[DFT (PBE)] Mo2SeTe3 (No. 156), neutral vacancy on the Se sublattice (V_Se), 24-atom cell (remark: doubtful): net spin magnetic moment per cell = 0.110 μB, largest local magnetic moment (spin contribution) = 0.043 μB
[PBE+D3(BJ)] W2S3Se (No. 187), As-on-S substitution (As_S) (site 3 of 3), 1 in 18 (remark: doubtful): net spin magnetic moment per cell = 0.250 μB, largest local magnetic moment (spin contribution) = 0.038 μB
[r2SCAN meta-GGA] CdZn2S3 (P3m1), Sb substituting for Cd, 1 in 4: net spin magnetic moment per cell = 0.998 μB, largest local magnetic moment (spin contribution) = 0.252 μB
[DFT-LDA] ScInAlN3 (No. 156), neutral vacancy on the Al sublattice (V_Al), 24-atom cell (remark: doubtful: the moment doesn't fit the electron count, so bands are partly filled on this k-mesh): net spin magnetic moment per cell = 1.228 μB, largest local magnetic moment (spin contribution) = 0.268 μB
[DFT-LDA] GeC, neutral Ge vacancy in a sheet, 32-atom cell: net spin magnetic moment per cell = 3.995 μB, largest local magnetic moment (spin contribution) = 0.469 μB
[WC] scandium orthotantalate (ScTaO4) (No. 65), neutral Sc-on-Ta antisite (Sc_Ta), 24-atom cell (remark: doubtful: the moment doesn't fit the electron count, so bands are partly filled on this k-mesh): net spin magnetic moment per cell = 0.625 μB, largest local magnetic moment (spin contribution) = 0.103 μB
[vdW-DF-C09] Zr2HfSiO8 (No. 65), vanadium-on-Hf substitution, 1 in 4: net spin magnetic moment per cell = 1 μB, largest local magnetic moment (spin contribution) = 1.001 μB
[HSEsol] β-trigermanium tetranitride (No. 176), neutral vacancy on the N sublattice (V_N) (site 2 of 2), 28-atom cell (remark: doubtful): net spin magnetic moment per cell = 0.250 μB, largest local magnetic moment (spin contribution) = 0.037 μB